First-principles data

Formula, Symmetry, System, Method, Remark, Result
Mo2VCr2N5, No. 160, -, PBEsol, doubtful, spin polarisation in the vicinity of the Fermi level 0.76 %; maximum spin magnetic moment on a single atom 2.468 μB
Sc2Pb, No. 129, -, PBEsol, -, E_form -0.45 eV per atom
XeF2, No. 139, uniaxial [001] strain of -0.75%, r²SCAN+rVV10, -, direction-averaged hole mass m_h (harmonic mean) 1.837 m₀
Pd2Ni3GeSi3, Amm2, +3.6% shear strain between [010] and [100], PET-OMat-S (machine-learned potential), -, elastic strain energy 2.651 meV/atom; shear stress component 1.769 GPa
Co3Si, No. 225, -, PBEsol, -, V/N 10.5 Å^3/atom
Fe3B, No. 62, under biaxial strain of -1% in the (010) plane, r²SCAN, -, electronic DOS in a window of about ±0.4 eV centered on the Fermi energy 0.459 states/eV per atom; spin polarisation in the vicinity of the Fermi level -37.36 %; maximum spin magnetic moment on a single atom 2.695 μB
SnGeSi4N8, No. 6, -, r²SCAN, -, electron band mass 0.44 m₀
LaPd4Ga, No. 65, -, PBEsol, -, θ_D from the mean sound velocity 287.5 K
C8H12O4, No. 2, -, PET-OMat-S+D3(BJ) (machine-learned potential), -, minimum optical phonon frequency ω_min at the Γ point (imaginary modes negative) 75.96 cm-1
Pt3Cu2, No. 166, -, PBEsol, -, bulk modulus K 238 GPa
PdGe4, P3121, -, PET-OMat-S (machine-learned potential), -, E_form -0.06 eV per atom
Y4HfRh5, No. 123, uniaxial [001] strain of +1.5%, r²SCAN, -, V/N 19.5 Å^3/atom
PtCuF4, No. 71, +3% axial strain along [100] at fixed cross-section, PBEsol, -, electronic DOS in a window of about ±0.2 eV centered on the Fermi energy 0.555 states/eV per atom; spin polarisation in the vicinity of the Fermi level -65.02 %; maximum spin magnetic moment on a single atom 0.431 μB; elastic strain energy 3.321 meV/atom; uniaxial stress σ (positive in tension) 2.541 GPa
Pd3Ge4, No. 12, -, PBEsol, -, E_form -0.36 eV per atom
Mn6ZnSnN2, No. 123, uniaxial [100] strain of +3%, PBEsol, -, electronic DOS in a window of about ±0.2 eV centered on the Fermi energy 0.790 states/eV per atom; spin polarisation in the vicinity of the Fermi level -25.10 %; maximum spin magnetic moment on a single atom 1.162 μB; elastic strain energy 11.20 meV/atom; uniaxial stress σ (positive in tension) 10.54 GPa
Zr2Ta3Cr, No. 166, +2.4% axial strain along [1-100] at fixed cross-section, r²SCAN, -, electronic DOS in a window of about ±0.2 eV centered on the Fermi energy 1.389 states/eV per atom; elastic strain energy 7.625 meV/atom; uniaxial stress σ (positive in tension) 5.396 GPa